| formula | space group | system | functional | result |
|---|---|---|---|---|
| Sc3Hf2Sb3 | P63/mcm | - | r2SCAN+rVV10, from the optical spectrum | plasma energy of the free electrons 3.27 eV |
| Ca4Hf4O11 | Pm, no. 6 | - | r2SCAN | net magnetic moment 0.00 μB/atom |
| GdZnGe | P6_3/mmc, no. 194 | - | r2SCAN | formation energy -0.75 eV/atom |
| Lu3PtAl3Ge2 | P-62m, no. 189 | - | r2SCAN | net magnetic moment 0.00 μB/atom |
| BaCdO2 | Pnma, no. 62 | element: O, site: O2 | BSE on r2SCAN | depth of the O K edge's first peak under the conduction band by the Bethe-Salpeter equation -1.6 eV; linear dichroism of the O K edge 1.57 Mb |
| chalcopyrite copper aluminium ditelluride | - | - | r2SCAN | formation energy -0.42 eV/atom |
| ScPd | Pm-3m, no. 221 | - | a learned potential, quasi-harmonic to first order, on a structure that the potential relaxed and DFT didn't | thermal expansion along c at 300 K by a learned potential 12.2 10⁻⁶/K |
| CaV3O8 | C2/m, no. 12 | - | HSE06, on the structure from r2SCAN+U | electronic permittivity 4.25 |
| MnFeCo6(113) | P4/mmm, no. 123 | - | r2SCAN | surface energy 2.49 J/m2 |
| RhSi2 | Fm-3m, no. 225 | - | r2SCAN | shear modulus 22 GPa; Young's modulus 63 GPa |
| Sc8C3N | R-3m, no. 166 | - | phonons alone in r2SCAN, at 300 K | mean free path of electrons at 300 K in r2SCAN, with any correction for spin-orbit coupling 9.7 nm; phonon-limited resistivity at 300 K in r2SCAN, with any correction for spin-orbit coupling 30.00 μΩ cm |
| D024 TiNi3(10-11) | - | no spin | r2SCAN | surface energy 2.68 J/m2 |